crystal; space group; system; functional; hole effective mass mh* harmonically averaged over directions [m_0]
ordered Pb2CdO2Br0.5Cl1.5; P1, no. 1; -1.5% biaxial strain parallel to (010); r²SCAN+rVV10+SOC; 1.114